Computed values

We ran DFT-PBEsol on SnGe2S5 (P4_12_12) (remark: with most of the surface rearranged) and found that its dominant facet family's share of the equilibrium crystal shape (ECS) area is 90 %, its Wulff shape elongation is 1 and its equilibrium crystal shape (ECS) sphericity Ψ is 0.87.